First-principles data

At the hybrid DFT (HSE06) level, monoclinic Cd2Zn2Hg2S3Se3 in Cm, No. 8 (remark: doubtful: the k-mesh, or the interpolation on it, may be too coarse) shows a reflectance at 589 nm of 22.87 %, a refractive index at 589 nm of 2.784 and an extinction coefficient at 589 nm of 0.346.
At the TM level, Co substituting for Mg (site 2 of 2) in Mg2SiO4 in P-3m1 (1 in 12) shows a net spin moment of the cell of 1 μB and a largest spin moment on one atom of 0.883 μB.
At the DFT (r2SCAN) level, a Ta-on-K substitution in rhombohedral potassium niobate (1 in 7) shows a substitution energy of 3.08 eV.
According to hybrid DFT (HSE06), triclinic H2CuFe2As2O10 in P-1, No. 2 (remark: not the ground state; doubtful) has a computed widest gap near the Fermi level of 3.582 eV, a computed gap between filled and empty levels of 3.582 eV and a largest spin moment on one atom of 4.259 μB.
At the r2SCAN+D3(BJ)-ATM level, a Zn-on-Al substitution (site 2 of 2) in monoclinic In3GaAl2As6 in Pm, No. 6 (1 in 4) shows a substitution energy of 1.20 eV.
According to DFT (r2SCAN), the (110) surface of Fe5PtPdNi3 in P4mm (3.7 Å film) has a work function of 4.70 eV.
At the rev-vdW-DF2 level, cubic Mo3Al2C in P4_132, No. 213 (remark: doubtful: it includes the strain energy of another functional's geometry) shows a formation energy of -0.20 eV per atom.
At the hybrid DFT (HSE06) level, the (001) surface plane of tetragonal TaNb2O6 in P4_2/mnm, No. 136 (8.7 Å film) shows a density of states within about 0.2 eV of the Fermi level of 0.307 states/eV per atom.
According to optB88-vdW, the (0001) surface of CaIrO3 in R-3 (9.7 Å film) has a magnetic moment of 0.20 μB per atom.
According to PET-OMAD-S (machine-learned potential), a neutral N vacancy defect in monoclinic W2MoN3 in C2, No. 5 (36-atom cell, from the pure elements) has a formation energy of 0.76 eV.
According to rSCAN, the (100) surface plane of monoclinic MgSbSe2I in C2/m, No. 12 (19.8 Å film) has an electron affinity of 4.55 eV.
At the DFT (r2SCAN) level, a neutral Ga-on-Cu antisite in InCuGa2O4 in C2/m (32-atom cell, from the pure elements) shows a formation energy of -0.72 eV.